* [11̄0] symmetric tilt grain boundary Σ19(116) in bcc niobium: RPBE (remark: the same calculation in r2SCAN missed its lab check) GB energy 1.096 J/m²
* bare amorphous InGaZnO4, surface In atom (bonded to 4 O, and to N of the adsorbate; 1.1 Å below the adsorbate-free surface's top heavy atom) beside intact adsorbed Zr(NMe2)4, coverage 0.86 per nm²: r²SCAN ΔSCF on r²SCAN+rVV10 geometries (remark: its lab check passed, but had no case like this; one small patch, and a learned potential made the glass; partly dissociated, with a bond stretched by over 18%; its calibration, in a metal, may not carry over) In 3d5/2 XPS binding energy referred to the vacuum level of the surface before adsorption and calibrated to a single measured peak 450.18 eV
* amorphous InGaZnO_x (In/Ga/Zn molar ratio 10/1/1), O atom (neighbours Ga at 1.86 Å (which has 4 O), In at 2.15 Å (6 O), In at 2.20 Å (6 O), In at 2.32 Å (7 O)), defect-free, quenched sample 1, 1 eV broadening, energy scale calibrated to ZnO's measured peak: r²SCAN with half a core hole (remark: such values missed their lab check; a learned potential made the glass) rising-edge energy at 0.25 Mb in the O K-edge absorption spectrum 532.09 eV, O K-edge XAS centroid (528–548 eV) 538.96 eV, O K-edge XAS peak position (1st of 2 peaks) 533.7 eV, O K-edge XAS peak position (peak 2 of 2) 538.5 eV
* bare (1̄11) surface of monoclinic HfO₂, surface O atom (bonded to 2 Hf, and to Si of the adsorbate; 0.1 Å above the adsorbate-free surface's top heavy atom) beside reacted SiF4 (split into F3Si (on Hf and O) and F (on Hf)), coverage 0.76 per nm²: r²SCAN on r²SCAN+rVV10 geometries (remark: other products may be lower) ground-state partial charge on O from Bader analysis -1.51 e, Bader charge of O with the core hole (hole charge included) -0.87 e
* Hf(OMe)4 adsorbed on amorphous Al2O3 with 7.2 OH per nm², coverage 0.90 per nm², intact: rev-vdW-DF2//r²SCAN+rVV10 (remark: not checked against measurements; partly dissociated, with a bond stretched by over 18%; one small patch, and a learned potential made the glass; counts from the monomer, though the vapour can be largely dimers; the surface is metastable, as it has a lower form; a bond of the surface opens) binding energy to the surface (negative if bound) -2.45 eV
* solid Ni(C10H20N3S2)2 (C10H20N3S2 has SMILES CCN(CC)C(=S)N=C([S-])N(CC)CC), molecular crystal, space group P-1, 2 formula units per primitive cell: rev-vdW-DF2 density 1.345 g/cc, wavenumber of the softest optical mode at Γ 23 cm⁻¹
* Si–C bond cleavage by HF in the low-k organosilicate cluster model SiF₃-CH₃ in aqueous solution, 1 further explicit water, etchant at 1 mol/L, associative path: PBE0-D3(BJ)/SMD//B3LYP-D4 (remark: this method missed its lab check) Gibbs free energy barrier at 25 °C (largest rise from the reactants or any preceding minimum) 143.1 kJ mol⁻¹, log10(k_Eyring/s⁻¹) per bond at 25 °C with 1 mol/L etchant -12.3
* Al(CH₃)I* → AlI* + CH₃* on Mo(111): harmonic transition-state theory on optB88-vdW//rev-vdW-DF2 (remark: the same calculation in rev-vdW-DF2 missed its lab check on barriers) decadic logarithm of the forward rate coefficient in s⁻¹ at 200 °C 10.0, decadic logarithm of the forward rate coefficient in s⁻¹ at 300 °C 10.6, decadic logarithm of the forward rate coefficient in s⁻¹ at 400 °C 11.1, log10 of the reverse rate constant in s⁻¹ at 300 °C, per site at unit coverages 9.9
* reaction Rh(acac)3(g) + 57/4 O2(g) → Rh(s) + 9 CO2(g) + 6 CO(g) + 21/2 H2O(g), acac: acetylacetonate: ωB97M-V with measured sublimation enthalpies (remark: this method missed its lab check) reaction enthalpy at 298 K -57.26 eV
* Au at the fcc Cu Σ9 (221)[11̄0] symmetric tilt GB, one solute atom per 0.77 nm²: DFT-r2SCAN (remark: only its sign was checked against measurements) change in Griffith work of interfacial separation per solute atom (Rice-Wang, negative if embrittling), solute at the energetically preferred site on either fracture surface -0.45 eV, W_sep(segregated) − W_sep(clean), solute at the lowest-energy site on either fracture surface -0.09 J/m²
* clean TiN (100) facet, MoF6 adsorbed on a full inhibitor layer of ethanol (bound by EtOH → C2H5O* + ½ H2; 6.7 per nm²), 1.78 nm² cell: transition-state theory on rev-vdW-DF2//r²SCAN+rVV10 (remark: not checked against measurements; each molecule is taken to wait as the bound ion; it binds more strongly between the inhibitors; its electronic state is in doubt; the adsorbed precursor is ionized, so this holds only at about one per cell; with estimated vibrations) Arrhenius desorption activation energy of the intact molecule at 400 °C 1.12 eV, log10 of the rate constant for non-dissociative desorption in s⁻¹ at 250 °C 4.5, log10 of the rate constant for non-dissociative desorption in s⁻¹ at 400 °C 6.9, log10 of the rate constant for non-dissociative desorption in s⁻¹ at 550 °C 8.4
* cubic MgO (110) slab model (rock salt, Fm-3m, 10 cation layers, no substrate), bare: one-shot HSE06 on r²SCAN+rVV10 orbitals and geometries (remark: not checked against measurements; the k-mesh can miss a band edge) electron affinity E_vac − E_C (bulk E_C, avg. of both faces) -0.01 eV
* Sb-doped layered hexagonal AlN (16.7% of cation sites, layers held flat), stress-free, one quasi-random Al40Sb8N48 cell: DFT-r2SCAN (remark: not checked against measurements) lattice constant a 3.430 Å, lattice constant c 4.276 Å
* Pca21-phase ZrO₂ with Ce on 6.25% of cation sites, the Ce dopants taking adjacent cation planes normal to the polar phase's c axis in succession, stress-free, Zr30Ce2O64 cell, uniform polarization reversal through the tetragonal structure: DFT-PBEsol (remark: not checked against measurements) polarization switching barrier 27.9 meV per formula unit, energy of the switched state referenced to the as-built state, dopants staying on the same sites 0.0 meV per formula unit, P_s = ΔP/2 along the c axis 51.3 μC/cm²
* 2H-tungsten diselenide, Zn-on-W substitution: DD-RSH-CAM Zn–Se nearest-neighbour bond length for charge -2 2.56 Å, off-centre displacement of the Zn atom at charge -2 0.08 Å
* quartz (silica) (space group P3₂21, #154), Cr-on-Si substitution, charge -2, spin 2, about C2 symmetry, nucleus: Si with 4 O at 1.55 to 1.65 Å, 3.12 Å from the atom with the most spin, mean of 2 alike: PBEsol on HSE06 geometries Voronoi atomic spin population ρ 0.008 electrons
* HfF₄(100), reaction HfCl2* + 2 F* → Hf vacancy + HfF2Cl2(g) at a top Hf atom (originally bonded to 6 F), 1.52 nm² cell: HSE06-D3(BJ)//r²SCAN+rVV10 (remark: not checked against measurements; a state may be metastable) energy to desorb the etch product 3.06 eV
* rutile titanium dioxide, Fe-on-Ti substitution, charge 0, spin 2, about D2h symmetry, nucleus: O with 1 Fe at 1.87 Å and 2 Ti at 1.94 to 2.07 Å, 1.87 Å from the atom with the most spin, mean of 4 alike: DFT-HSE06 ¹⁷O A-tensor eigenvalue of smallest magnitude 1.71 MHz, intermediate-magnitude principal value of the ¹⁷O hyperfine tensor -6.13 MHz, principal component of A(¹⁷O) with the largest absolute value -10.6 MHz, core-polarisation term of the isotropic ¹⁷O HFCC 1.10 MHz
* wurtzite BeO (space group P63mc), As on O's site, charge -1: DFT-r2SCAN off-centre shift of arsenic relative to the lattice site 0.01 Å
* amorphous In-Ga-Zn oxide (In:Ga:Zn = 1:4:1), Ga atom (bonded to 5 O; to 6 O without the defect; 2.25 Å from the defect) at an O vacancy (charge 0; the missing O was bonded to 3 Ga; nearest metals Ga at 1.5 Å, Ga at 1.7 Å, Ga at 2.3 Å, Ga at 3.1 Å and Zn at 3.1 Å): DFT-r2SCAN (remark: such values missed their lab check; a learned potential made the glass) ⁷¹Ga quadrupolar coupling constant C_Q -25.8 MHz, η (EFG) 0.41
* uncovered (0001) face of ruthenium, Hf atom (bonded to 4 F, and to Ru of the surface) of intact adsorbed HfF4, coverage 0.99 per nm²: r²SCAN on r²SCAN+rVV10 geometries ground-state partial charge on Hf from Bader analysis 2.42 e, Bader charge of Hf with the core hole (hole charge included) 2.25 e, core-hole-induced increase in the adsorbate's Bader electron count (overestimates CT) 1.00
* P42/nmc tetragonal Hf₀.₅Zr₀.₅O₂, Y on 6.25% of cation sites, compensating O vacancies on 1.56% of O sites, clamped to the polar phase's (111) plane at 0% biaxial strain, in its own lowest orientation, one quasi-random Hf15Zr15Y2O63 cell: DFT-r2SCAN (remark: the same calculation in r2SCAN+rVV10 missed its lab check) orientationally averaged static dielectric constant, clamped cell 45.5, static relative permittivity perpendicular to the film plane, strain held fixed, 4-fold axis inclined about 55° to the normal 42.5, smallest principal component of the clamped static dielectric tensor 20.3, intermediate principal low-frequency dielectric constant at constant strain, ionic plus electronic 56.0, greatest principal value of the static relative permittivity tensor at zero strain change 60.0
* W substituting for In, with extra H, close to the interface of amorphous Al₂O₃ with bixbyite-type In₂O₃(001), 3.7 Å into the bixbyite In2O3 from interface 1: DFT-HSE06 (remark: one site in one model; the passivant doesn't stay bonded at the defect; not checked against measurements) energy change on passivation, with atoms drawn from or returned to molecular H₂ and the Fermi energy at the bandgap center of bixbyite-phase In₂O₃ (negative if energy is released) -0.72 eV
* F atom transfer from adsorbed MoF₅ to the Si-terminated Mo₃Si(110) surface, leaving MoF₄*: harmonic transition-state theory on RPBE//rev-vdW-DF2 (remark: a bond is so stretched that an adsorbate may be little more than its pieces; further bonds break past the saddle) log10 of the reverse rate constant in s⁻¹ at 300 °C, per site at unit coverages 2.5